DFT results

HSE predicts that an Au-for-In substitution in ZB InAs (charge state 0, 2 unpaired spins) (remark: from a small supercell, whose images affect the defect strongly) has a nearest-neighbor Au–As distance of 2.54 Å, a radial force constant of the shortest Au–As pair of 4.0 eV/Å², a gold–arsenic separation for the 2nd through 4th closest neighboring arsenic atoms of 2.55 Å and a k_stretch(Au–As) for the 2nd–4th closest As atoms to Au of 3.3 eV/Å².